DFT results

Calculations on the (La_Hf + Vac_O) complex in ordered Hf0.5Zr0.5O2 in #7 (polar orthorhombic phase, Hf and Zr in alternate (001) planes, charge +1, on the O site with 2 Hf at 2.04 to 2.13 Å and 1 Zr at 2.17 Å, atom: Hf with 6 O at 1.99 to 2.23 Å, 2.4 Å from the defect) with PBEsol ΔSCF on r2SCAN geometries (remark: such values missed their lab check, which had only other elements; the frozen core may make Hf's shifts 10 to 20% too large) yield a Hf 4f core-level shift relative to the perfect crystal of 0.15 eV.
Calculations on the (Sc_Hf + Vac_O) complex in monoclinic HfO2 in #14 (charge +1, on the O site with 3 Hf at 2.04 to 2.14 Å, atom: Hf with 6 O at 2.02 to 2.15 Å, 2.3 Å from the defect) with r2SCAN ΔSCF (remark: such values missed their lab check, which had only other elements; the frozen core may make Hf's shifts 10 to 20% too large) yield a Hf 4f core-level shift relative to the perfect crystal of 0.41 eV, an initial-state term of ΔE_B(Hf 4f) (defective minus perfect crystal) of 0.38 eV and a ΔE_B(Hf 4f) due to final-state effects (vs. the pristine host) of 0.03 eV.
With r2SCAN ΔSCF on HSE06 geometries, we obtain for a Hf atom (bonded to 6 O at 2.02 to 2.81 Å; 3.1 Å from the defect's centre; 1.1 Å into the monoclinic HfO2 from the interface) at an O vacancy (charge -2; 3.4 Å into the monoclinic HfO2 from the interface) in a stack of m-phase HfO2(001) on an amorphous SiO2 layer (remark: atoms' shifts narrowly missed their lab check; one small model of the interface; the frozen core made Hf's shifts 21% too large in test molecules) a Hf 4f binding energy shift with respect to the same atom without the defect of -1.36 eV.